First-principles data

the rhenium tin sulfide ReSn₂S₆ (P3̄m1, no. 164) was studied in LDA, where its density of states within about 0.2 eV of the Fermi level equals 0.357 states/eV per atom, its spin polarisation near the Fermi level equals 27.27 % and its largest spin moment on one atom equals 0.548 μB.